{"formula": "BeZn3Se2Te2", "sg": "No. 25", "case": "pressure: 1.5 GPa", "xc": "r2SCAN meta-GGA", "static dielectric constant": 10}
{"formula": "double perovskite NaLa2TaO6", "case": "(010) biaxial strain, ε = -0.8%", "xc": "DFT (PBEsol)", "static dielectric constant": 27}
{"formula": "MgSc2SnO6", "sg": "R3", "case": "at 8 GPa", "xc": "DFT (PBEsol)", "static dielectric constant": 14}
{"formula": "orthorhombic perovskite lanthanum yttrium oxide", "case": "pressure: 3 GPa", "measured": "LaYO3 (Pnma): static permittivity 29 (film, La2O3 and Y2O3 combined 1:1)", "xc": "r2SCAN+D3(BJ)-ATM", "static dielectric constant": 35}
{"formula": "NaAg2BiBr4Cl2", "sg": "P1", "xc": "DFT (PBEsol)", "static dielectric constant": 12}
{"formula": "LiLa2CuO2Se2", "sg": "No. 115", "case": "at the lattice parameters of LiLa2CuO2S2", "xc": "r2SCAN meta-GGA", "static dielectric constant": 15}
{"formula": "NiAs-type magnesium selenide", "xc": "DFT (PBEsol)", "static dielectric constant": 16}
{"formula": "Cs2MgI2Cl2", "sg": "No. 139", "case": "uniaxial strain ∥ [100]: -0.75%", "xc": "r2SCAN meta-GGA", "static dielectric constant": 16}
{"formula": "ordered Hf0.75Zr0.25O2", "sg": "No. 1", "xc": "DFT (PBEsol)", "static dielectric constant": 23}
{"formula": "ordered Cs0.5K0.5MgSb0.5As0.5", "sg": "No. 44", "xc": "DFT (PBEsol)", "remark": "doubtful", "static dielectric constant": 13}
{"formula": "SrCu2O2", "sg": "No. 141", "case": "uniaxial strain ∥ [110]: -0.8%", "xc": "DFT (PBEsol)", "static dielectric constant": 15}
{"formula": "NaLiCdO2", "sg": "P3m1", "case": "-3% biaxial strain in the (11-20) plane", "xc": "r2SCAN meta-GGA", "static dielectric constant": 10}